- Nb3V2Zn intermetallic (space group Cmmm, orthorhombic): OFR2 (remark: doubtful: it includes the strain energy of another functional's geometry) energy of mixing from V5Zn and Nb5Zn in the Cmmm structure 33.36 meV/atom